ordered Ba4.5Ca1.5La2Fe4O15 [No. 1] by r²SCAN+U => compression modulus 99 GPa
Ti5La4Si4O22 [No. 12] by r2SCAN => compression modulus 161 GPa
Cu2SnSe2S [Cc] by r2SCAN => compression modulus 66 GPa
TiCrN2 [No. 166] by r2SCAN => compression modulus 280 GPa
HfZrSb [I4/mmm] by r2SCAN => compression modulus 119 GPa
Th2O(PO4)2 (dithorium oxide phosphate) [No. 64] by r2SCAN => compression modulus 132 GPa
hexagonal FeInO3 [P63/mmc] by r2SCAN => compression modulus 187 GPa
PdBiSe [No. 198] by PBEsol => compression modulus 95 GPa
Mo2Sr5N7 [No. 2] by r2SCAN => compression modulus 71 GPa
Na6MgBr8 [Fm-3m] by r2SCAN => compression modulus 20 GPa
InSc8S4 [No. 87] by r2SCAN => compression modulus 81 GPa
La4SrTe5 [No. 87] by r²SCAN+rVV10 => compression modulus 56 GPa